Simulation summary

formula  system  functional  attractive force drawing NH back to the surface after 4.56 fs [eV/Å]  attractive force drawing NH back to the surface after 9.79 fs [eV/Å]  attractive force drawing NH back to the surface after 16.07 fs [eV/Å]  attractive force drawing NH back to the surface after 22.98 fs [eV/Å]  attractive force drawing NH back to the surface after 33.28 fs [eV/Å]  attractive force drawing NH back to the surface after 45.3 fs [eV/Å]
Si₃N₄(0001) (β phase, OH coverage: 6.0 nm⁻², NH coverage: 6.0 nm⁻²)  recoil ejection of NH from the surface, single trajectory, recoil energy 11.47 eV, whole NH group kicked along the outward surface normal, 2 N–Si bonds to the surface, group's N atom 1.35 Å below the topmost atom, 1.50 nm² cell, 0 K  r2SCAN molecular dynamics  5.79  5.79  3.82  2.61  1.35  0.67